Simulation summary

Formula & Space group & Method & Result \\
\hline
NaCu2SnF8 & Cmmm & r2SCAN+U & Drude plasma frequency 0.62 eV; v$_{F}$,rms 0.82 ×10⁵ m/s; ρλ 113 ×10⁻¹⁶ Ω m²; lowest free-carrier plasma energy 0.05 eV; Drude plasma energy (maximum over directions) 1.06 eV; figure of merit ρλ along the optimal transport axis 39.7 ×10⁻¹⁶ Ω m² \\
LiMg$_{2}$Pt$_{5}$ & I4/mmm, #139 & r²SCAN & Drude plasma frequency 5.61 eV; v$_{F}$,rms 5.62 ×10⁵ m/s; ρλ 9.55 ×10⁻¹⁶ Ω m²; lowest free-carrier plasma energy 5.18 eV; Drude plasma energy (maximum over directions) 5.82 eV; figure of merit ρλ along the optimal transport axis 9.09 ×10⁻¹⁶ Ω m² \\
UNiGa$_{5}$ & P4/mmm, #123 & r²SCAN & Drude plasma frequency 3.67 eV; v$_{F}$,rms 4.27 ×10⁵ m/s; ρλ 20.3 ×10⁻¹⁶ Ω m²; lowest free-carrier plasma energy 2.19 eV; Drude plasma energy (maximum over directions) 4.22 eV; figure of merit ρλ along the optimal transport axis 16.9 ×10⁻¹⁶ Ω m² \\
La5Ge3P & P63/mcm & r²SCAN & Drude plasma frequency 0.47 eV; v$_{F}$,rms 2.51 ×10⁵ m/s; ρλ 593 ×10⁻¹⁶ Ω m²; lowest free-carrier plasma energy 0.37 eV; Drude plasma energy (maximum over directions) 0.62 eV; figure of merit ρλ along the optimal transport axis 377 ×10⁻¹⁶ Ω m² \\
Sc$_{3}$NiIr$_{2}$ & P-3m1, #164 & r²SCAN & Drude plasma frequency 3.08 eV; v$_{F}$,rms 3.59 ×10⁵ m/s; ρλ 20.5 ×10⁻¹⁶ Ω m²; lowest free-carrier plasma energy 2.65 eV; Drude plasma energy (maximum over directions) 3.27 eV; figure of merit ρλ along the optimal transport axis 18.3 ×10⁻¹⁶ Ω m² \\
Mg$_{2}$AgAu$_{5}$ & I4/mmm, #139 & r²SCAN & Drude plasma frequency 7.47 eV; v$_{F}$,rms 11.5 ×10⁵ m/s; ρλ 10.6 ×10⁻¹⁶ Ω m²; lowest free-carrier plasma energy 7.45 eV; Drude plasma energy (maximum over directions) 7.50 eV; figure of merit ρλ along the optimal transport axis 10.6 ×10⁻¹⁶ Ω m² \\
La$_{4}$RhZn & F-43m, #216 & r²SCAN & Drude plasma frequency 1.46 eV; v$_{F}$,rms 1.71 ×10⁵ m/s; ρλ 43.0 ×10⁻¹⁶ Ω m² \\
Ba$_{3}$LaIn$_{4}$ & P4/mmm, #123 & r²SCAN & Drude plasma frequency 2.13 eV; v$_{F}$,rms 3.86 ×10⁵ m/s; ρλ 45.4 ×10⁻¹⁶ Ω m²; lowest free-carrier plasma energy 1.93 eV; Drude plasma energy (maximum over directions) 2.22 eV; figure of merit ρλ along the optimal transport axis 40.2 ×10⁻¹⁶ Ω m² \\
Mg$_{6}$Pt$_{5}$Au & Cmmm, #65 & r²SCAN & Drude plasma frequency 6.89 eV; v$_{F}$,rms 11.5 ×10⁵ m/s; ρλ 12.6 ×10⁻¹⁶ Ω m²; lowest free-carrier plasma energy 6.20 eV; Drude plasma energy (maximum over directions) 7.98 eV; figure of merit ρλ along the optimal transport axis 9.49 ×10⁻¹⁶ Ω m² \\
FePt$_{12}$Cu$_{3}$ & P4/mmm, #123 & r²SCAN & Drude plasma frequency 4.92 eV; v$_{F}$,rms 3.89 ×10⁵ m/s; ρλ 9.30 ×10⁻¹⁶ Ω m²; lowest free-carrier plasma energy 4.63 eV; Drude plasma energy (maximum over directions) 5.05 eV; figure of merit ρλ along the optimal transport axis 8.68 ×10⁻¹⁶ Ω m² \\
CrUOSe$_{2}$ & C2/m, #12 & r²SCAN & Drude plasma frequency 1.31 eV; v$_{F}$,rms 1.30 ×10⁵ m/s; ρλ 48.4 ×10⁻¹⁶ Ω m²; lowest free-carrier plasma energy 0.66 eV; Drude plasma energy (maximum over directions) 1.74 eV; figure of merit ρλ along the optimal transport axis 32.4 ×10⁻¹⁶ Ω m² \\
CaPdZn$_{2}$ & Pnma, #62 & r²SCAN & Drude plasma frequency 3.92 eV; v$_{F}$,rms 4.92 ×10⁵ m/s; ρλ 17.1 ×10⁻¹⁶ Ω m²; lowest free-carrier plasma energy 3.34 eV; Drude plasma energy (maximum over directions) 4.57 eV; figure of merit ρλ along the optimal transport axis 13.2 ×10⁻¹⁶ Ω m² \\
Nb$_{4}$GeC$_{2}$As & P-6m2, #187 & r²SCAN & Drude plasma frequency 4.30 eV; v$_{F}$,rms 5.44 ×10⁵ m/s; ρλ 15.6 ×10⁻¹⁶ Ω m²; lowest free-carrier plasma energy 4.07 eV; Drude plasma energy (maximum over directions) 4.73 eV; figure of merit ρλ along the optimal transport axis 12.5 ×10⁻¹⁶ Ω m² \\
WCrIr$_{6}$ & P4/mmm, #123 & r²SCAN & Drude plasma frequency 5.74 eV; v$_{F}$,rms 5.79 ×10⁵ m/s; ρλ 9.31 ×10⁻¹⁶ Ω m²; lowest free-carrier plasma energy 5.70 eV; Drude plasma energy (maximum over directions) 5.76 eV; figure of merit ρλ along the optimal transport axis 9.14 ×10⁻¹⁶ Ω m² \\
Ti$_{5}$In$_{2}$Sb & I4/mmm, #139 & r²SCAN & Drude plasma frequency 2.52 eV; v$_{F}$,rms 2.28 ×10⁵ m/s; ρλ 19.1 ×10⁻¹⁶ Ω m²; lowest free-carrier plasma energy 1.76 eV; Drude plasma energy (maximum over directions) 2.82 eV; figure of merit ρλ along the optimal transport axis 15.3 ×10⁻¹⁶ Ω m² \\
TiNb$_{3}$Sn$_{2}$B$_{2}$ & P3m1, #156 & r²SCAN & Drude plasma frequency 4.05 eV; v$_{F}$,rms 4.58 ×10⁵ m/s; ρλ 15.8 ×10⁻¹⁶ Ω m²; lowest free-carrier plasma energy 3.23 eV; Drude plasma energy (maximum over directions) 4.41 eV; figure of merit ρλ along the optimal transport axis 13.3 ×10⁻¹⁶ Ω m² \\
Sc$_{2}$Co$_{12}$P$_{7}$ & P-6, #174 & r²SCAN & Drude plasma frequency 1.27 eV; v$_{F}$,rms 1.39 ×10⁵ m/s; ρλ 45.6 ×10⁻¹⁶ Ω m²; lowest free-carrier plasma energy 1.00 eV; Drude plasma energy (maximum over directions) 1.69 eV; figure of merit ρλ along the optimal transport axis 24.9 ×10⁻¹⁶ Ω m² \\
HfTi3Ru2 & P4/mmm & r²SCAN & Drude plasma frequency 3.90 eV; v$_{F}$,rms 3.84 ×10⁵ m/s; ρλ 13.3 ×10⁻¹⁶ Ω m²; lowest free-carrier plasma energy 3.17 eV; Drude plasma energy (maximum over directions) 4.21 eV; figure of merit ρλ along the optimal transport axis 11.6 ×10⁻¹⁶ Ω m² \\
LaMg$_{2}$Pd$_{2}$Sn$_{2}$ & R-3m, #166 & r²SCAN & Drude plasma frequency 4.35 eV; v$_{F}$,rms 6.01 ×10⁵ m/s; ρλ 16.3 ×10⁻¹⁶ Ω m²; lowest free-carrier plasma energy 3.66 eV; Drude plasma energy (maximum over directions) 4.66 eV; figure of merit ρλ along the optimal transport axis 14.1 ×10⁻¹⁶ Ω m² \\
Zr$_{12}$InSn$_{3}$ & P4/mmm, #123 & r²SCAN & Drude plasma frequency 3.27 eV; v$_{F}$,rms 3.40 ×10⁵ m/s; ρλ 17.1 ×10⁻¹⁶ Ω m²; lowest free-carrier plasma energy 3.11 eV; Drude plasma energy (maximum over directions) 3.35 eV; figure of merit ρλ along the optimal transport axis 16.2 ×10⁻¹⁶ Ω m² \\
HfTi$_{2}$P & Cmcm, #63 & r²SCAN & Drude plasma frequency 2.79 eV; v$_{F}$,rms 2.64 ×10⁵ m/s; ρλ 18.4 ×10⁻¹⁶ Ω m²; lowest free-carrier plasma energy 2.14 eV; Drude plasma energy (maximum over directions) 3.69 eV; figure of merit ρλ along the optimal transport axis 11.3 ×10⁻¹⁶ Ω m² \\
RaLa2Mn2O7 & I4/mmm & r2SCAN+U & Drude plasma frequency 2.22 eV; v$_{F}$,rms 5.64 ×10⁵ m/s; ρλ 58.6 ×10⁻¹⁶ Ω m²; lowest free-carrier plasma energy 0.29 eV; Drude plasma energy (maximum over directions) 2.71 eV; figure of merit ρλ along the optimal transport axis 39.4 ×10⁻¹⁶ Ω m² \\
Ca5Au2Sb5 & C2/m & r2SCAN+rVV10 & Drude plasma frequency 2.40 eV; v$_{F}$,rms 4.42 ×10⁵ m/s; ρλ 41.9 ×10⁻¹⁶ Ω m²; lowest free-carrier plasma energy 1.59 eV; Drude plasma energy (maximum over directions) 3.34 eV; figure of merit ρλ along the optimal transport axis 21.9 ×10⁻¹⁶ Ω m² \\
YMo$_{6}$Te$_{8}$ & R-3, #148 & r2SCAN+rVV10 & Drude plasma frequency 1.28 eV; v$_{F}$,rms 1.57 ×10⁵ m/s; ρλ 52.6 ×10⁻¹⁶ Ω m²; lowest free-carrier plasma energy 1.14 eV; Drude plasma energy (maximum over directions) 1.53 eV; figure of merit ρλ along the optimal transport axis 36.2 ×10⁻¹⁶ Ω m² \\
Ba$_{2}$PdAuBi$_{2}$ & P-6m2, #187 & r2SCAN+rVV10 & Drude plasma frequency 2.91 eV; v$_{F}$,rms 6.60 ×10⁵ m/s; ρλ 39.2 ×10⁻¹⁶ Ω m²; lowest free-carrier plasma energy 0.26 eV; Drude plasma energy (maximum over directions) 3.56 eV; figure of merit ρλ along the optimal transport axis 26.3 ×10⁻¹⁶ Ω m² \\
Ba2MgAg2 & P4/mbm & r²SCAN & Drude plasma frequency 3.09 eV; v$_{F}$,rms 4.29 ×10⁵ m/s; ρλ 23.6 ×10⁻¹⁶ Ω m²; lowest free-carrier plasma energy 2.98 eV; Drude plasma energy (maximum over directions) 3.14 eV; figure of merit ρλ along the optimal transport axis 23.5 ×10⁻¹⁶ Ω m² \\
ZrV$_{2}$Al$_{4}$ & I4/mmm, #139 & r²SCAN & Drude plasma frequency 1.95 eV; v$_{F}$,rms 3.14 ×10⁵ m/s; ρλ 43.2 ×10⁻¹⁶ Ω m²; lowest free-carrier plasma energy 1.51 eV; Drude plasma energy (maximum over directions) 2.14 eV; figure of merit ρλ along the optimal transport axis 35.4 ×10⁻¹⁶ Ω m² \\
Ca$_{3}$AgSi$_{3}$ & C2/m, #12 & r²SCAN & Drude plasma frequency 2.54 eV; v$_{F}$,rms 5.18 ×10⁵ m/s; ρλ 40.9 ×10⁻¹⁶ Ω m²; lowest free-carrier plasma energy 1.20 eV; Drude plasma energy (maximum over directions) 3.42 eV; figure of merit ρλ along the optimal transport axis 24.1 ×10⁻¹⁶ Ω m² \\
UPuFeRu & F-43m, #216 & r²SCAN & Drude plasma frequency 3.18 eV; v$_{F}$,rms 2.67 ×10⁵ m/s; ρλ 14.1 ×10⁻¹⁶ Ω m²; transport spin polarization P$_{t}$ 2 % \\
Sr$_{5}$Pa$_{5}$O$_{18}$ & P-1, #2 & r²SCAN & Drude plasma frequency 0.50 eV; v$_{F}$,rms 0.76 ×10⁵ m/s; ρλ 163 ×10⁻¹⁶ Ω m²; lowest free-carrier plasma energy 0.27 eV; Drude plasma energy (maximum over directions) 0.74 eV; figure of merit ρλ along the optimal transport axis 83.2 ×10⁻¹⁶ Ω m² \\
LaFeBN & P4/nmm & r²SCAN & Drude plasma frequency 2.65 eV; v$_{F}$,rms 3.52 ×10⁵ m/s; ρλ 25.4 ×10⁻¹⁶ Ω m²; lowest free-carrier plasma energy 1.57 eV; Drude plasma energy (maximum over directions) 3.05 eV; figure of merit ρλ along the optimal transport axis 19.3 ×10⁻¹⁶ Ω m² \\
Sc$_{4}$IrPt$_{3}$ & Pmmm, #47 & r²SCAN & Drude plasma frequency 6.50 eV; v$_{F}$,rms 7.63 ×10⁵ m/s; ρλ 9.21 ×10⁻¹⁶ Ω m²; lowest free-carrier plasma energy 5.79 eV; Drude plasma energy (maximum over directions) 6.90 eV; figure of merit ρλ along the optimal transport axis 8.26 ×10⁻¹⁶ Ω m² \\